Compound; Symmetry; Case; Method; Remark; Surface energy [J/m2]
WGe2; Pnma; (102) surface; DFT-r2SCAN; -; 1.7
YVFe11; Imm2; (110) surface; DFT-r2SCAN; -; 2.2
(310)-oriented monoclinic Ag2Te2S surface; C2/m; -; r²SCAN+rVV10; -; 0.3
(111)-oriented cubic La3GdO surface; Pm-3m; -; DFT-r2SCAN; -; 0.8
(120)-oriented orthorhombic Mg3CdSe4 surface; Pmn21; -; r²SCAN+rVV10; -; 0.6
CuCrSnS4; P4122; (110) surface; DFT-r2SCAN; -; 0.7
(210)-oriented cubic SrCaTiNbO6 surface; F-43m; -; DFT-r2SCAN; -; 1.4
(10-11)-oriented rhombohedral ScHf2NbCo8 surface; R3m; spin polarization neglected; DFT-PBEsol; -; 2.6
(102)-oriented tetragonal Cu3Ga3SnSe8 surface; P-4; -; DFT-r2SCAN; may be polar; 0.5
Ta4GeB; P4/mcc; (111) surface; DFT-r2SCAN; -; 2.9
hexagonal Co3N (tricobalt nitride); P6322; (20-21)-oriented surface; DFT-r2SCAN; -; 1.8
(100)-oriented cubic calcium titanate surface; -; -; DFT-r2SCAN; perhaps lowered by a distortion; 1.2
(11-1)-oriented monoclinic Ag2Ga2SeS3 surface; C2; -; r²SCAN+rVV10; -; 0.6
(110)-oriented monoclinic Zr5N2 surface; C2/c; -; DFT-r2SCAN; -; 2.0
(114)-oriented tetragonal KMnTe2 surface; I-4m2; -; DFT-r2SCAN; -; 0.1
(110)-oriented tetragonal MgHg2ZnSe4 surface; I-4; -; r²SCAN+rVV10; -; 0.4
(102)-oriented monoclinic RhPd3Bi8 surface; P2/m; -; r²SCAN+rVV10; -; 0.9
(001)-oriented tetragonal Hg2Cd2ZnSe5 surface; I-4m2; -; r²SCAN+rVV10; may be polar; 1.3
(01-12)-oriented rhombohedral HgNiF6 surface; R-3; spin polarization neglected; r²SCAN+U; -; 0.3
monoclinic In6S7 (hexaindium heptasulfide); P21/m; (103)-oriented surface; DFT-r2SCAN; -; 0.4
(211)-oriented orthorhombic RuSi2 surface; Cmce; -; DFT-PBEsol; -; 2.0
(201)-oriented orthorhombic Hf2ZrN4 surface; Pnma; -; r²SCAN+rVV10; perhaps lowered by a distortion; 2.1
(11-26)-oriented rhombohedral Ba2Zr7O16 surface; R-3; -; r²SCAN+rVV10; -; 1.3
(201)-oriented monoclinic Y6Pt2C surface; C2/m; -; DFT-r2SCAN; -; 1.0